Computed values

When a (100) slab of Ge1 Mo2 Si1 (approx. thickness 10 Å, W instead of the outermost Mo) is calculated with PBE, the electron work function is 4.36 eV.

We ran MACE-MPA-0 (machine-learned potential) on Al1 In2 O6 Sc1 (R3) and found that its formation enthalpy is -2.52 eV/atom.

We ran PBEsol on Ni3 O8 Ti3 (R-3m) (remark: doubtful) and found that its magnetic moment is 0.29 μB/atom.

When Ge1 O3 Pt1 (Cc) is calculated with AM05, the calculated largest eigenvalue gap in the neighborhood of the Fermi level is 0.329 eV and the calculated energy gap between occupied and unoccupied states is 0.329 eV.

When Na3Ag5Se4 (P-43m) is calculated with PBE, the formation enthalpy is -0.44 eV/atom.

When the (100) facet of C6 Ta5 Zr1 (C2/m) (9.6 Å thick film) is calculated with r²SCAN, the electronic density of states near the Fermi level (within about 0.2 eV) is 0.295 states/eV per atom.

When a neutral N(Ga) center in Ga1 In1 N2 (P-4m2) (cell size N_atoms = 32) is calculated with PBEsol, the mean outward NN displacement Δr around the defect is 0.119 Å and the largest displacement magnitude among host-lattice atoms is 0.378 Å.

We ran HSE06@PBE on a (001) slab of Cl1 Na1 (approx. thickness 14 Å, K instead of the outermost Na) and found that its calculated minimum direct band gap is 5.858 eV.

We ran r²SCAN on C1 Ge1 Si4 (C2221) and found that its directionally averaged hole effective mass (harmonic mean) is 0.387 mₑ.

We ran r2SCAN+D4 on a two-dimensional (2D) nanosheet of As1 Ca1 Te3 (R-3) (layer count 3) and found that its E_vac − E_CBM is 4.71 eV.

When O substituting for N (site 2 of 3) in LaY4N5 (R-3m) (1 in 15) is calculated with r²SCAN, the calculated largest eigenvalue gap in the neighborhood of the Fermi level is 0.619 eV and the calculated energy gap between occupied and unoccupied states is 0.000 eV.

We ran PBEsol on a Si(Sb) center in Al4 P3 Sb1 (P-43m) (1-in-4 replacement) and found that its energy of substitution is 1.10 eV.